Simulation summary

According to r²SCAN, the TaO$_2$ (211) surface (Fm$\bar{3}$m, #225) has an E$_{vac}$ − E$_F$ of 4.45 eV.

At the r²SCAN level, Ge$_3$N$_4$ (P2$_1$/c, #14) shows a formation energy from the elements of 0.06 eV/atom. Experimentally, Ge3N4 (phase not stated) has a formation enthalpy of -61.9 kJ/mol (298 K).